When ZnCaBa2C4O12 (Pm) is calculated with HSE06, the calculated band gap is 5.7 eV.